Computed values

According to r2SCAN, Bi2InO6 (P321) has an average volume per atom of 13.7 Å^3/atom.

At the r²SCAN+rVV10 level, La2Y2O (lanthanum yttrium oxide) (P4/mmm, #123) shows a color coordinate L* of 83, an a* coordinate in CIELAB color space of -2, a CIELAB yellow-blue coordinate b* of 4 and a CIELAB chroma C* of 4.

At the r2SCAN level, Y2CoCu (P21/m) shows an elastic stiffness constant C11 of 77.9 GPa, an elastic stiffness constant C12 of 57.3 GPa, an elastic stiffness constant C13 of 43.6 GPa, an elastic stiffness constant C22 of 97.2 GPa, an elastic stiffness constant C23 of 58.7 GPa and an elastic stiffness constant C33 of 95.0 GPa.

According to r2SCAN, Y2SnC (yttrium tin carbide) (R-3m, #166) has an EFG V_zz (Y) of 1.40 ×10²¹ V/m², an EFG asymmetry (Y) of 0.00, an EFG V_zz (Sn) of -40.6 ×10²¹ V/m², an EFG asymmetry (Sn) of 0.00, an EFG V_zz (C) of 0.45 ×10²¹ V/m² and an EFG asymmetry (C) of 0.00.

According to r2SCAN, Rh3ZnIn2 intermetallic (P4/mmm, #123) (remark: metallic, and in good metals electrons carry most of the heat) has a Pugh ratio (K/G) of 2.27, a speed of longitudinal sound waves of 5.13 km s⁻¹, a transverse wave speed c_T of 2.70 km s⁻¹, an average sound velocity of 3.02 km s⁻¹, a θ_Debye of 362 K and a κ_min of 0.95 W/(m K).

At the r²SCAN+rVV10 level, Tl2TeSe3 (C2/c, #15) shows an average volume per atom of 29.5 Å^3/atom.

At the r2SCAN level, SrPt2B2C (I4/mmm, #139) shows a ρλ along the worst axis of 29.7 ×10⁻¹⁶ Ω m².

According to r2SCAN, Sc12Ni6Te (Im-3) has an optical reflectivity R at 450 nm of 47 %, an optical reflectivity R at 550 nm of 52 %, an optical reflectivity R at 633 nm of 50 % and an optical reflectivity R at 650 nm of 49 %.

According to r2SCAN, La4CoSn2 (P21/m) has an average partial charge on lanthanum by Bader partitioning of 1.16 e, an average partial charge on cobalt by Bader partitioning of -1.22 e and an average partial charge on tin by Bader partitioning of -1.70 e.

At the r²SCAN+rVV10 level, SrNiBi2 (P4/nmm) shows an unscreened Drude plasma frequency ħω_p of 5.15 eV, a smallest principal Drude plasma energy ħω_p of 1.48 eV, an energy of the lowest-lying plasmon of 13.41 eV, a LSPR quality factor −ε′/ε″ (λ = 633 nm) of 0.79, a solar-weighted absorptance of an optically thick sample of 39 % and a visible light transmittance of a 10 nm film of 53 %.

According to r2SCAN, Ho2Cu2O2SeS (P4mm, #99) (remark: 4f levels left out) has a hull distance of 43 meV atom⁻¹ and a D_calc of 8.03 g/cm3.

According to r2SCAN, Fe2RuRh9 (P4/mmm) has a ρλ along the worst axis of 16.8 ×10⁻¹⁶ Ω m².

According to r²SCAN+rVV10, Hg(BF4)Cl (C2/m, #12) has an E_f of -2.29 eV atom⁻¹.

At the r2SCAN level, VNiZn2 intermetallic (P4/mmm, #123) shows a density of electronic states at ε_F of 0.25 per eV per atom.

According to r2SCAN, SrMgZn2O4 (strontium magnesium zinc oxide) (I-42m, #121) has a band gap E_g neglecting spin-orbit coupling (r2SCAN) of 2.00 eV.

At the r²SCAN + spin-orbit coupling level, Mn2Pd3 (I4/mmm) shows a MAE/V of -0.69 MJ/m³ and a MCA energy of -0.16 meV per magnetic atom.